Task: estimate the r2SCAN+rVV10 result for a top Pb atom (originally bonded to 7 F) carrying 2 CH3 (the surface has 2 F fewer) on (111)-oriented β-PbF2 surface (in-plane supercell area: 1.35 nm2).
Answer: Bader charge of the Pb atom 0.88 e, summed ligand Bader charge -0.86 e, outward displacement of the Pb atom 2.74 Å, shortest bond length between the Pb atom and the surface 2.34 Å and remaining surface coordination of the Pb atom, ligands excluded 1